{"compound": "ZnFeOCl3", "space_group": "P-4m2", "system": "double counting: following, kelvin: 600", "method": "PBEsol+DMFT at 600 K", "relative DMFT spectral weight of the magnetic ions at the poorer gap edge (taken as 0 for no gap or a gap set by a wide band) [%]": 32}
{"compound": "monoclinic BaSeO3", "space_group": "#11", "method": "DFT (r2SCAN)", "total magnetic moment per atom [μB/atom]": 0.00}